First-principles data

According to GGA-PBEsol, intermetallic Zr$_6$AgAu$_2$ (space group Fmmm) has an energy of formation of -0.34 eV per atom.
At the HSE06 level, Ba1 Cl2 Ga2 Ge2 Mg3 O10 (space group P$\bar{1}$) shows an energy of formation of -2.28 eV per atom.